Simulation summary

Y2La2Ca3 [Cmmm]
functional: DFT-r2SCAN
electrons per atom (filled shells, La 5d): 2.6
band centre from the Fermi level (filled shells, La 5d): -0.87 eV
electrons per atom (filled shells, La 4f): 0.1
band centre from the Fermi level (filled shells, La 4f): -0.53 eV
electrons per atom (filled shells, Y 4d): 1.9
band centre from the Fermi level (filled shells, Y 4d): -0.69 eV

PdSrF6 [R-3]
functional: DFT-r2SCAN
electrons per atom (filled shells, Pd 4d): 7.5
band centre from the valence band top (filled shells, Pd 4d): -3.29 eV
electrons per atom (filled shells, F 2p): 5.6
band centre from the valence band top (filled shells, F 2p): -2.59 eV

AmEuSr2O6 [P21/c]
functional: DFT-r2SCAN
electrons per atom (filled shells, Eu 5d): 1.2
band centre from the valence band top (filled shells, Eu 5d): -3.00 eV
electrons per atom (filled shells, Eu 4f): 6.2
band centre from the valence band top (filled shells, Eu 4f): -1.08 eV
electrons per atom (filled shells, Am 6d): 1.5
band centre from the valence band top (filled shells, Am 6d): -3.37 eV

Np3ScK4Se8 [R-3m]
functional: r2SCAN+rVV10
electrons per atom (filled shells, Se 4p): 4.8
band centre from the valence band top (filled shells, Se 4p): -2.89 eV

ZnPt5Te [P4/mmm]
functional: DFT-r2SCAN
electrons per atom (filled shells, Te 5p): 4.0
band centre from the Fermi level (filled shells, Te 5p): -5.73 eV

MgAg2Cl5 [C2/m]
functional: r2SCAN+rVV10
electrons per atom (filled shells, Ag 4d): 9.7
band centre from the Fermi level (filled shells, Ag 4d): -2.98 eV
electrons per atom (filled shells, Cl 3p): 5.6
band centre from the Fermi level (filled shells, Cl 3p): -2.77 eV

TaAcON2 [P1]
functional: DFT-r2SCAN
electrons per atom (filled shells, O 2p): 4.8
band centre from the valence band top (filled shells, O 2p): -3.61 eV
electrons per atom (filled shells, N 2p): 4.0
band centre from the valence band top (filled shells, N 2p): -2.41 eV

Ni12FeAs3 [P4/mmm]
functional: DFT-r2SCAN
electrons per atom (filled shells, Fe 3d): 6.5
band centre from the Fermi level (filled shells, Fe 3d): -3.94 eV
electrons per atom (filled shells, Ni 3d): 8.8
band centre from the Fermi level (filled shells, Ni 3d): -2.26 eV
electrons per atom (filled shells, As 4s): 1.7
band centre from the Fermi level (filled shells, As 4s): -12.70 eV

TlKRb2Cl6 [P21/c]
functional: r2SCAN+rVV10
electrons per atom (filled shells, Tl 6p): 1.3
electrons per atom (filled shells, Cl 3p): 5.6
band centre from the valence band top (filled shells, Cl 3p): -0.69 eV

Al8Cu3La3 [Immm]
functional: DFT-r2SCAN
electrons per atom (filled shells, La 5d): 2.4
band centre from the Fermi level (filled shells, La 5d): -2.12 eV
electrons per atom (filled shells, La 4f): 0.1
band centre from the Fermi level (filled shells, La 4f): -1.80 eV
electrons per atom (filled shells, Cu 3d): 9.7
band centre from the Fermi level (filled shells, Cu 3d): -3.44 eV

Sn3As2Te2S4 [R-3m]
functional: r2SCAN+rVV10
electrons per atom (filled shells, Sn 5s): 1.9
band centre from the valence band top (filled shells, Sn 5s): -6.00 eV
electrons per atom (filled shells, Sn 5p): 1.7
electrons per atom (filled shells, As 4s): 1.9
band centre from the valence band top (filled shells, As 4s): -11.02 eV
electrons per atom (filled shells, As 4p): 2.9

NiBaH6 [R-3m]
functional: DFT-r2SCAN
electrons per atom (filled shells, Ba 5p): 6.0
band centre from the valence band top (filled shells, Ba 5p): -11.01 eV
electrons per atom (filled shells, Ni 3d): 8.7
band centre from the valence band top (filled shells, Ni 3d): -1.33 eV
electrons per atom (filled shells, H 1s): 1.3
band centre from the valence band top (filled shells, H 1s): -1.92 eV

RhY4Te2S [P2/m]
functional: r2SCAN+rVV10
electrons per atom (filled shells, Y 4d): 2.0
band centre from the Fermi level (filled shells, Y 4d): -2.92 eV
electrons per atom (filled shells, Rh 4d): 8.4
band centre from the Fermi level (filled shells, Rh 4d): -2.58 eV
electrons per atom (filled shells, Te 5s): 1.7
band centre from the Fermi level (filled shells, Te 5s): -12.23 eV

La6As2PSe3 [C2/m]
functional: r2SCAN+rVV10
electrons per atom (filled shells, La 5d): 2.0
electrons per atom (filled shells, La 4f): 0.2
band centre from the Fermi level (filled shells, La 4f): -2.38 eV
electrons per atom (filled shells, As 4s): 1.4
band centre from the Fermi level (filled shells, As 4s): -10.56 eV
electrons per atom (filled shells, As 4p): 3.7

Al3RuZr3Si2 [P-62m]
functional: DFT-r2SCAN
electrons per atom (filled shells, Zr 4d): 3.1
band centre from the Fermi level (filled shells, Zr 4d): -2.58 eV
electrons per atom (filled shells, Ru 4d): 7.6
band centre from the Fermi level (filled shells, Ru 4d): -2.66 eV
electrons per atom (filled shells, Al 3p): 2.2
band centre from the Fermi level (filled shells, Al 3p): -3.97 eV

AlTlCs2As2 [Ibam]
functional: r2SCAN+rVV10
electrons per atom (filled shells, Cs 5p): 5.9
band centre from the valence band top (filled shells, Cs 5p): -10.06 eV
electrons per atom (filled shells, Tl 6s): 1.8
band centre from the valence band top (filled shells, Tl 6s): -5.65 eV
electrons per atom (filled shells, Tl 6p): 1.3
electrons per atom (filled shells, Al 3p): 1.8